Computed values

potarite (PdHg), after r2SCAN structural relaxation | r2SCAN + SOC | product ρλ of resistivity and mean free path (constant mean free path, along a) 15.6 ×10⁻¹⁶ Ω m² | product ρλ of resistivity and mean free path (constant mean free path, along c) 9.38 ×10⁻¹⁶ Ω m² | product ρλ of resistivity and mean free path (constant mean free path, from the conductivity's mean over directions) 12.8 ×10⁻¹⁶ Ω m²
first transition state in the aqueous cleavage of the Si-O bond of SiF3-OSO2OH (a cluster model of SiO2 in sulfuric acid) by acid hydrolysis with H3O⁺, 3 further explicit waters, etchant at 1 mol/L, associative path; at this point: Si-O forms | ωB97M-V/SMD//B3LYP-D4 | Si-O Wiberg bond order (bond to the leaving group) 0.69 | intrinsic atomic orbital charge on the central Si 2.08 e | intrinsic atomic orbital charge on the leaving O -0.95 e | Si-O Wiberg bond order (forming bond) 0.23
La substituting for Hf paired with an O vacancy at the 180° domain wall on (100) in polar orthorhombic (Pca2₁) Hf0.5Zr0.5O2, wall reversing the tetragonal pattern but preserving polar-layer alignment, cations ordered in alternating c planes, one defect pair per 51 Å² of wall, overall charge +1, nonpolar parent-cell positions (0, 0, 0) and (-0.25, -0.25, 0.25), oxygen site with 3-fold coordination | r2SCAN+rVV10 (remark: not checked against measurements; uncorrected for its images' field, which can attract the wall) | size of its energy difference between the two domains 0.006 eV
SiFI3* → SiFI2* + I* on the Si-terminated (10-11) surface of hexagonal MoSi2 | harmonic transition-state theory on r2SCAN+rVV10//rev-vdW-DF2 (remark: the same calculation in rev-vdW-DF2 missed its lab check on barriers) | log10 of the forward rate constant in s⁻¹ (200 °C) 5.8 | log10 of the forward rate constant in s⁻¹ (300 °C) 7.0 | log10 of the forward rate constant in s⁻¹ (400 °C) 7.8 | log10 of the reaction probability per collision from the gas (300 °C) -4.7